Computed values

compound; method; remark; result
P42/mnm SnO2(100) on Cmcm Ta3N5(001); r2SCAN+rVV10; -; "work of separation 1.05 J/m²; shortest distance across 2.06 Å; interface dipole 0.857 eV"
Pnma YCrO3(110) on P63mc ZnO(10-10); r2SCAN+rVV10; -; "work of separation 1.70 J/m²; shortest distance across 1.93 Å; interface dipole -0.245 eV"
rhombohedral KHoS2(0001) on top of trigonal MgAl2C2(0001); r2SCAN+rVV10; -; "work of separation 0.187 J/m²; shortest distance across 3.50 Å; interface dipole -0.422 eV"
W(110) on HfO2(101) (tetragonal zirconia structure); r2SCAN+rVV10; this method failed a lab check: a work of adhesion's change between two substrates; "work of separation 1.86 J/m²; work of adhesion (at most twice the metal's surface energy) 1.86 J/m²; contact angle 122 degrees"
cubic NbC(100) on top of fcc Cu(100), fit 3; r2SCAN+rVV10; -; "work of separation 2.39 J/m²; shortest distance across 1.99 Å; contact potential -0.905 eV"
post-perovskite CaPtO3(110) on top of tetragonal ZrO2(100); r2SCAN+rVV10; -; "work of separation 2.42 J/m²; shortest distance across 2.03 Å; interface dipole 0.732 eV"
fcc Al(111) on top of monoclinic Nb2O5(100); r2SCAN+rVV10; this method failed a lab check: work of separation; work of separation 1.38 J/m²
cubic HfB12(100) on top of tetragonal ZrSiSe(001); r2SCAN+rVV10; -; "work of separation 0.891 J/m²; shortest distance across 2.09 Å; contact potential -0.280 eV"
fcc Pt(111) on top of hexagonal LaCu2(0001); r2SCAN+rVV10; -; "work of separation 4.00 J/m²; shortest distance across 2.64 Å; contact potential 3.08 eV"
Im-3m Nb(110) on P-3m1 La2O2S(0001), fit 2; r2SCAN+rVV10; this method failed a lab check: work of separation; work of separation 1.68 J/m²
Im-3m Ta(100) on Fm-3m Cu(100), fit 3; r2SCAN+rVV10; -; "work of separation 3.45 J/m²; shortest distance across 2.50 Å; contact potential -0.799 eV"
hexagonal Mg(0001) on top of tetragonal TaO2(101), fit 2; r2SCAN+rVV10; -; "work of separation 1.28 J/m²; shortest distance across 2.04 Å; contact potential 0.485 eV"
half-Heusler LiZnP(110) on top of tetragonal ZnSnP2(110); r2SCAN+rVV10; -; "work of separation 1.64 J/m²; shortest distance across 2.38 Å; interface dipole -0.851 eV"
anti-PbCl2-type Cs2S(001) on top of tetragonal AgGaS2(110); r2SCAN+rVV10; -; "work of separation 0.697 J/m²; shortest distance across 2.20 Å; interface dipole -2.80 eV"
bcc Ta(110) on top of orthorhombic NaAlF4(010); r2SCAN+rVV10; this method failed a lab check: work of separation; work of separation 0.325 J/m²
interface between Ag(111) and TiAl-terminated Ti3AlN(111); r2SCAN+rVV10; -; "work of separation 2.96 J/m²; work of adhesion (at most twice the metal's surface energy) 2.48 J/m²; contact angle 0 degrees; spacing 2.37 Å"
cubic Sc2O3(100) on top of orthorhombic Si2CN4(100); r2SCAN+rVV10; -; "work of separation 1.59 J/m²; shortest distance across 1.60 Å; interface dipole -0.730 eV"
Fm-3m Cu(100) on Fd-3m Si(100), fit 3; r2SCAN+rVV10; this method failed a lab check: work of separation; work of separation 2.57 J/m²
fcc Au(111) on top of cubic CuI(111)A, fit 3; r2SCAN+rVV10; this method failed a lab check: work of separation; work of separation 0.942 J/m²
rock-salt NaI(110) on top of rhombohedral KLaO2(10-14); r2SCAN+rVV10; -; "work of separation 0.316 J/m²; shortest distance across 2.28 Å; interface dipole 0.755 eV"
fcc Au(111) on top of tetragonal CsN3(100); r2SCAN+rVV10; this method failed a lab check: work of separation; work of separation 0.429 J/m²
cubic AuZn(100) on top of orthorhombic Si2CN4(100); r2SCAN+rVV10; this method failed a lab check: work of separation; work of separation 1.39 J/m²
cubic HfO2(110) on top of orthorhombic BaTiO3(010); r2SCAN+rVV10; -; "work of separation 1.96 J/m²; shortest distance across 1.92 Å; interface dipole 0.745 eV"
fcc Au(111) on top of hexagonal MoTe2(0001); r2SCAN+rVV10; this method failed a lab check: work of separation; work of separation 0.836 J/m²